silver chromium tin oxide (Ag2CrSnO5) [P1] was studied in PBE+U, where its heat of formation equals -1.29 eV/atom.